First-principles data

AgAsO3 (space group R-3) by hybrid DFT (HSE06) → calculated largest E_g near the Fermi energy 2.204 eV, calculated gap between the highest occupied and lowest unoccupied levels 2.204 eV
CsTiSe2 (space group C2/c) by PBE0 → Voigt–Reuss–Hill shear modulus 6.62 GPa, Young's modulus E in the Hill approximation 17.04 GPa, highest Γ-point phonon frequency of the simulation cell 368.2 cm⁻¹, max. atomic spin moment m_s 0.882 Bohr magnetons, ν_H 0.287, aggregate compressional wave velocity V_P 2.401 km s⁻¹
scheelite-type yttrium vanadate by r2SCAN0 → calculated largest E_g near the Fermi energy 5.419 eV, calculated gap between the highest occupied and lowest unoccupied levels 5.419 eV; vs experiment: YVO4 (I41/amd): optical gap 4.0 eV (absorption edge, approximate)
Rh4FeZrMg2 (space group P4/mmm) by SOGGA → density of states N(E) averaged over approximately E_F ± 0.4 eV 0.377 states/eV per atom, degree of spin polarisation around E_F -6.05 %, max. atomic spin moment m_s 3.207 Bohr magnetons
Au3InSbBi (010) (space group P21/m), 6.1 Å film by hybrid DFT (HSE06) → calculated band gap E_g 0.00 eV
Cs2In2As2O (space group C2/m) by DFT (r2SCAN) → B_0 24 GPa
A15 Nb3Pt (space group Pm-3n), Rh substituting for Pt, 1 in 8 by MS-PBEl → density of states N(E) averaged over approximately E_F ± 0.4 eV 1.062 states/eV per atom
CuAgCo2 (100) (space group I4/mmm), 7.1 Å film by DFT (r2SCAN) → surface formation energy 1.60 J/m^2